First-principles data

Within r2SCAN+U+rVV10, RbScTiBr6 in No. 15 is found to have an electron DOS mass mde of 14 m_0, an effective density of states in the conduction band at 300 K of 1.3e+21 per cm³, an energy separation to the next conduction band of the same spin of 0.00 eV, a ΔE from CBM to opposite-spin CBM of 0.03 eV, a hole effective mass mp* of 23 m_0 and a hole DOS effective mass of 9.2 m_0. Within r²SCAN, Sr3Hf2ZrAs6 in C2/m is found to have a real permittivity ε′ at 633 nm of 3.6 and an imaginary part of the relative permittivity at 633 nm of 14.